DFT results

Task: estimate the LAK on r2SCAN geometries result for a Zn atom (bonded to 4 O; to 5 O without the defect; 2.45 Å from the defect) at an O vacancy (charge +2; the missing O was bonded to 1 In, 1 Ga and 2 Zn; nearest metals In at 2.3 Å, Zn at 2.4 Å, Zn at 2.5 Å, Ga at 2.8 Å and Zn at 3.4 Å) in amorphous InGaZnO4 of low density (5.24 g/cm³) (remark: such values missed their lab check; a learned potential made the glass).
Answer: quadrupole coupling C_Q of ⁶⁷Zn -22.6 MHz